Simulation summary

Within r2SCAN meta-GGA, Ba4Ag3AuAs2P2 [Imm2, no. 44] is found to have a ΔE_f of -0.9 eV atom⁻¹.
Within DFT (PBEsol), Ti2HfNbRu4 [P4/mmm] is found to have a ΔE_f of -0.6 eV atom⁻¹.